{"compound": "low-density non-crystalline InGaZnO4 (mass density 5.24 g/cm³)", "system": "O atom (bonded to 1 In, 1 Ga and 1 Zn; 2.50 Å from the defect) at interstitial H (charge +1; as a hydroxyl; nearest metals Ga at 2.4 Å, Zn at 2.5 Å, In at 2.9 Å, Zn at 2.9 Å and Zn at 3.0 Å)", "method": "r2SCAN", "remark": "such values missed their lab check; a learned potential made the glass; includes a lasting rearrangement of the glass", "¹⁷O quadrupolar coupling constant C_Q [MHz]": 4.85, "electric field gradient asymmetry parameter": 0.57}